First-principles data

orthorhombic Sc$_2$ZrNiCu$_2$Al$_3$ [Amm2], under biaxial strain of +2.25% in the (100) plane, other dimensions fixed; HSE; near-Fermi-level density of states (DOS, window half-width ≈ 0.2 eV) 0.378 states/eV per atom; strain energy E$_s$ 11.98 meV atom⁻¹; avg. in-plane stress (+ = tension) 5.063 GPa
rhombohedral InB$_4$NP$_4$ [R3m], using the GaB$_4$NP$_4$ cell parameters; HSE; near-Fermi-level density of states (DOS, window half-width ≈ 0.2 eV) 0.187 states/eV per atom
tetragonal Zr$_2$Si [I4/mcm]; LDA; near-Fermi-level density of states (DOS, window half-width ≈ 0.2 eV) 0.519 states/eV per atom
Sc2Au4Cd3 [P-3m1]; LDA; near-Fermi-level density of states (DOS, window half-width ≈ 0.2 eV) 0.526 states/eV per atom
In4AlN3As2 [Cm], -1% uniaxial strain along [010]; r²SCAN; near-Fermi-level density of states (DOS, window half-width ≈ 0.2 eV) 0.072 states/eV per atom; strain energy E$_s$ 0.648 meV atom⁻¹; tension-positive uniaxial stress -1.106 GPa
tetragonal Nb$_2$Co$_3$Al$_3$ [P4mm], +1.5% [110] uniaxial strain; AM05; near-Fermi-level density of states (DOS, window half-width ≈ 0.2 eV) 0.718 states/eV per atom
Ga2B2N3As [P3m1], at 4 GPa; LDA; near-Fermi-level density of states (DOS, window half-width ≈ 0.2 eV) 0.203 states/eV per atom
tetragonal Ni$_3$AlSn$_2$ [P4/mmm], at a pressure of 2.5 GPa; rSCAN; near-Fermi-level density of states (DOS, window half-width ≈ 0.2 eV) 0.306 states/eV per atom
cubic PtAg$_3$ [Pm-3m]; AM05; near-Fermi-level density of states (DOS, window half-width ≈ 0.2 eV) 0.288 states/eV per atom; average Fermi velocity 8.421 10⁵ m/s
tetragonal Ge$_2$Si [I4/mmm], initialized in the MoSi$_2$-type phase; r²SCAN; near-Fermi-level density of states (DOS, window half-width ≈ 0.2 eV) 0.393 states/eV per atom; average Fermi velocity 11.68 10⁵ m/s; relative total energy (I4/mmm phase taken as zero) 70.55 meV atom⁻¹
monoclinic Cu$_2$CdPbS$_3$Te [Cm]; r²SCAN; near-Fermi-level density of states (DOS, window half-width ≈ 0.2 eV) 0.252 states/eV per atom; G$_{VRH}$ 18.89 GPa; Young's modulus (Voigt–Reuss–Hill average) 51.19 GPa; ν (Hill average) 0.355; speed of sound (longitudinal, polycrystalline) 3.814 km s⁻¹; speed of sound (shear waves, polycrystal) 1.810 km s⁻¹
tetragonal Ag$_2$CuGa$_2$ [I4mm]; GGA-PBEsol; near-Fermi-level density of states (DOS, window half-width ≈ 0.2 eV) 0.295 states/eV per atom